[r2SCAN] W (space group Im-3m), ordered alloy with Mo on 1 of 16 W sites, neutral W15Mo cell of symmetry Pm-3m (remark: good to about 1 Å³): misfit volume per Mo solute atom with respect to the pure host = -0.3 Å3